Calculated properties

L12 LaSn3 in Pm-3m (+0.75% uniaxial strain along [001]) was studied in r2SCAN meta-GGA, where its average electron speed at the Fermi level equals 6.497 10⁵ m/s, its strain energy equals 0.171 meV per atom and its tension-positive uniaxial stress equals 0.302 GPa.
Within r2SCAN meta-GGA, trigonal HfSnS₄ in P-3m1 (-1.6% uniaxial strain along [11-20]) (remark: doubtful) is found to have an electron effective mass m* of 0.46 m0.
Within vdW-DF-cx, monoclinic Ag₂PbO₂ in C2/c (remark: doubtful: it relaxed to a cell whose proportions differ from the given one's by over 8%) is found to have an electron effective mass m* of 0.42 m0.
Within DFT (PBEsol), tetragonal Al₃P₂As in I-4m2 is found to have a density of 2.837 g/cc, an average nearest-neighbor distance of 2.389 Å, a unit cell dimension a of 3.918 Å, a c lattice constant of 16.61 Å and a mean bond length between the Al site and its 4 nearest neighbours of 2.399 Å.
Within HSE06@PBE, cubic CaSO₄ in F-43m (+1% uniaxial strain along [001], other dimensions held) is found to have a theoretical smallest valence-to-conduction band gap at the same k-point of 6.659 eV.
hexagonal CoP in P-6m2 was studied in DFT (PBEsol), where its ΔHf equals -0.44 eV atom⁻¹. Experiment gives CoP (Pnma) a formation enthalpy of -125.6 kJ/mol (298 K, relative to white phosphorus).
Hf2S2SeTe in P3m1 was studied in optB88-vdW, where its V/N equals 24.9 Å³ per atom.
Within DFT (PBE), rhombohedral EuPbS₂ in R-3m (-3% biaxial strain in the (0001) plane) is found to have a unit cell dimension a of 4.087 Å, a c lattice constant of 21.26 Å, a density of 6.857 g/cc, an average nearest-neighbor distance of 2.926 Å, a minimum distance from Eu to its nearest neighbors of 2.900 Å and a d_max from Eu to its first coordination shell of 2.900 Å.
trigonal SnHf₃O₈ in P3m1 (+1.5% biaxial strain in the (0001) plane) was studied in CHGNet 0.3.0+D3(BJ) (machine-learned potential), where its V/N equals 30.1 Å³ per atom.
Within DFT (PBEsol), trigonal TiNbV₂N₄ in P3m1 (-3% biaxial strain in the (0001) plane) is found to have a DOS within ~0.2 eV of EF of 0.466 states/eV per atom, a strain energy of 40.26 meV per atom and a ⟨σ∥⟩ (tension positive) of -21.18 GPa.
Mg4SeTe3 in P-4m2 (-0.75% biaxial strain in the (100) plane) was studied in TPSS, where its theoretical smallest valence-to-conduction band gap at the same k-point equals 2.351 eV.
tetragonal TlAlF₄ in I4/mcm (+1.5% biaxial strain in the (110) plane) was studied in HSE06@PBE, where its theoretical E_gap equals 5.28 eV.